At the DFT-r2SCAN level, a (100)-oriented AlCuPt₂ surface [No. 139] (9.9 Å slab) shows a surface energy of 2.05 J/m2.
At the PBEsol+SOC level, a (100)-oriented ZnGdAsO surface [No. 129] (5.9 Å slab) shows a surface energy of 1.08 J/m2.
According to BEEF-vdW, a (0001)-oriented Co₃Ti surface [No. 166] (12.3 Å slab) (remark: doubtful: it includes the strain energy of another functional's geometry) has a surface energy of 2.26 J/m2.
According to DFT-r2SCAN, a (110)-oriented Heusler InCu₂Mn surface (6.5 Å slab) has a surface energy of 1.22 J/m2.